DFT results

With HSE06, we obtain for the neutral point defect Va_Au in Au2YMg (P4/mmm, #123) (32-atom cell, chemical potentials of the pure elements) (remark: doubtful: it includes the strain energy of another functional's geometry) a ΔEf of 1.57 eV.